Computed values

Al4NbC4 [P-3m1] by GGA-PBE → volume 11.5 Å³ per atom
ordered WS1.5Se0.5 [No. 164] by MACE-MPA-0+D3(BJ) (machine-learned potential) → volume 18.5 Å³ per atom
SrCaZr2O6 [P4/mmm] by PW91 → volume 14.3 Å³ per atom
YTi2NbO8 [No. 82] by MACE-MPA-0 (machine-learned potential) → volume 11.4 Å³ per atom
GaSnO2 [R-3m], at 7.5 GPa by GGA-PBE → volume 12.6 Å³ per atom
ZnCd3S4 [Cm], +3% uniaxial strain along [001] by GGA-PBEsol → volume 23.4 Å³ per atom
ordered GaAs0.5Sb0.5 [No. 115], pressure: 1 GPa by GGA-PBE → volume 21.5 Å³ per atom
Sn3Ge2SiN8 [No. 6], under uniaxial strain of -1.5% in the [100] direction by GGA-PBE → volume 14.1 Å³ per atom
TiVO4 [Cm], +2.4% biaxial strain in the (010) plane by MACE-MPA-0 (machine-learned potential) → volume 12.5 Å³ per atom
Pb2HfTiO6 [No. 38] by GGA-PBEsol → volume 13.2 Å³ per atom
CrVO3 [R32] by GGA-PBE → volume 9.9 Å³ per atom
Cd5S4Se [R3m], at 6 GPa by GGA-PBE → volume 24.4 Å³ per atom